Calculated properties

vanadium segregated at the Mo(001)∥TiN(001) coincidence interface (most stable site, solute coverage 1 atom per 0.79 nm², 8:9 coincidence cell, 45° rotation, TiN strained -0.7% and -0.7%) was studied in DFT-r2SCAN (remark: an idealized interface, with no sites tried inside the TiN), where its shortest V-N distance from the solute equals 1.94 Å, its shortest V-Mo distance from the solute equals 2.49 Å, its Bader charge of the V solute equals 0.64 e, its Hirshfeld magnetic moment of the V solute equals 0.00 μB and its Voronoi volume of the V solute equals 14.3 Å³.